Simulation summary

crystal	space group	system	functional	remark	result
Rb4OBr2	I4/mmm	(100) surface, 10.8 Å film	PBEsol+D3	doubtful: it includes the strain energy of another functional's geometry	surface energy 0.30 J m-2
RbSe₃	P-1	-	hybrid DFT (HSE06)	-	formation energy from the elements -0.57 eV/atom
Cd₃HgS₄	P-4m2	P dopant on a S site (PS) (next to 4 Cd), 1/16 substitution	PET-OMat-S+D3(BJ) (machine-learned potential)	-	substitution energy E_sub 2.28 eV
Co3Pt2Pd2Ni	P-4m2	Al substituting for Co (site 3 of 3), 1 in 12	PBEsol+DMFT	-	maximum PM-phase persistent d-shell moment 1.811 μ_B; maximum equal-time d-shell moment 1.970 μ_B
TaNbW₂Se₈	P3m1	neutral vacant Se site (VSe) (site 2 of 8), cell size N_atoms = 36	DFT (r2SCAN)	-	DOS within ~0.4 eV of E_F 0.385 states/eV per atom
CoGe₂	C2/m	(100)-oriented surface, t_film = 7.2 Å	HISS	-	work function φ 4.78 eV
Ga₂NP	Cm	neutral Ga on the P site (GaP) (site 2 of 2), supercell size: 32 atoms, reference: pure elements	DFT (PBEsol)	doubtful	defect formation energy 2.00 eV
NiPSe₃	C2/m	-	rVV10	not the ground state	total magnetic moment per atom 0.34 μB per atom
Pt₄S₂Se₃Te₃	-	Br dopant on a Te site (BrTe) (site 1 of 3) in a sheet, 1/6 substitution	HSE06+D3(BJ)	-	theoretical occupied-unoccupied gap 0.000 eV
Fe₂Bi₃SbF₁₆	Cm	-	DFT (PBEsol)	-	total magnetic moment per atom 0.36 μB per atom
Pt₄NiAl₂Co₃	Amm2	-	DFT (r2SCAN)	-	mass density 13.38 g/cm^3; mean nearest-neighbour (NN) spacing 2.593 Å; lattice parameter along the a axis 3.603 Å; b lattice parameter 3.807 Å; c-axis length 19.36 Å; mean Al–neighbor distance (14 nearest neighbors) 2.795 Å
Ti₆Ru₅Ir	Immm	-	DFT (r2SCAN)	-	theoretical electronic band gap 0.00 eV
In3Al2As5	C2/m	neutral In-on-Al antisite, 30-atom cell	DFT (r2SCAN)	-	DOS within ~0.4 eV of E_F 0.436 states/eV per atom
AcLaTl₂Se₄	P2/m	-	hybrid DFT (HSE06)	-	bulk modulus B_0 35 GPa
CaZrO₃	Cmcm	(010)-oriented surface, t_film = 10.3 Å	hybrid DFT (HSE06)	-	ionisation energy 3.94 eV
In₃AlGa₂As₃Sb₃	P31m	-	LAK	-	V/N 30.4 Å³ per atom
Ag₂TeS₂Se	Cc	-	DFT (r2SCAN)	-	lattice parameter along the a axis 6.964 Å; b lattice parameter 11.78 Å; c-axis length 8.025 Å
Cu2Al	Cmcm	(001) surface, 6.4 Å film	DFT (r2SCAN)	-	surface energy 1.33 J m-2
NaLiMgCoF₆	R3	-	rVV10+U	doubtful: it includes the strain energy of another functional's geometry	energy of mixing ΔE_mix (reference states: Li₂MgCoF₆ and Na₂MgCoF₆, both in space group R3) 14.69 meV/atom
BaCuAs	P2₁3	-	DFT (LDA)	doubtful: it includes the strain energy of another functional's geometry	formation energy from the elements -0.72 eV/atom
BaGaGeH	P3m1	(11-20)-oriented surface, t_film = 10.8 Å	DFT (r2SCAN)	-	electron affinity χ 2.94 eV
chalcopyrite CuGaS₂	-	C dopant on a Ga site (CGa), doped with 25% carbon	TASK	-	total spin moment m_s of the cell 1 μ_B; largest on-site spin moment 0.251 μ_B
Pt₃Al	Pm-3m	(311)-oriented surface, t_film = 5.8 Å	hybrid DFT (HSE06)	-	theoretical electronic band gap 0.00 eV
KNa₂P	Pmmn	-	DFT (PBEsol)	-	frequency of the lowest Γ-point optical mode (negative values denote imaginary frequencies) 48.21 cm-1